With rev-vdW-DF2//r2SCAN+rVV10, we obtain for the etch step (*O)Si(OH)3 + H2O(g) + H2O(g) → *OH + H2O(g) + Si(OH)4(g) (H2O breaking the last Si-O back bond, with a second H2O as the proton's relay; once the site has reacted with 2 H2O) on amorphous SiO2 with a surface OH concentration of 4.1 × 10¹⁴ cm⁻² (Si site, reactant r(Si-O) = 1.62, 1.63, 1.63, 1.63 Å, rupture of the 1.63 Å bond, A_cell = 1.45 nm²) (remark: r2SCAN+rVV10 missed its lab check on barriers; one patch of a glass that a learned potential made; one site of one small amorphous model; the saddle may be that of another motion; the surface is metastable, as it has a lower form) an activation barrier (from the adsorbed state) of 1.70 eV, a transition-state energy (relative to the separated reactants) of 0.30 eV, a reverse barrier (from the adsorbed products) of 1.26 eV and an overall barrier (largest rise from any state to a later one, desorption included) of 2.10 eV.